DFT results

We ran HSE06 hybrid DFT on Sc3NiIn2 (P4/mmm, no. 123) and found that its net magnetization is 0.10 μB/atom.

We ran DFT (PBEsol) on BaAg2VS4 (I222, no. 23) and found that its net magnetization is 0.13 μB/atom.